OH-terminated amorphous HfO<sub>2</sub> (6.7 OH nm⁻²), tetrakis(dimethylamido)hafnium adsorbed on a full inhibitor layer of methanethiol (bound by MeSH + OH* → CH3S* + H2O; 3.3 per nm²), less one molecule per cell,, 1.19 nm² supercell, gas pressure 10 Pa | transition-state theory on optB88-vdW//r²SCAN+rVV10 (remark: not checked against measurements; one patch of a glass that a learned potential made; with estimated vibrations) | log10 of the equilibrium site occupancy (fraction of sites) by the intact molecule at 250 °C, neglecting reactions -1.8
TiN(111) capped by 1 ML O in the next-layer N positions, with one in three O bearing H, MoCl5 adsorbed on a full inhibitor layer of trimethoxy(propyl)silane (bound by Si(nPr)(OMe)3 + H* → SiC5H13O2* + CH4O; 1.8 per nm²), 1.62 nm² supercell, gas pressure 10 Pa | transition-state theory on optB88-vdW//r²SCAN+rVV10 (remark: not checked against measurements; each molecule is taken to wait as the bound ion; the adsorbed precursor is ionized, so this holds only at about one per cell; with estimated vibrations) | log10 of the equilibrium site occupancy (fraction of sites) by the intact molecule at 400 °C, neglecting reactions -0.4